Ta3Nb2W3 (Immm) by r2SCAN -> bulk modulus 232 GPa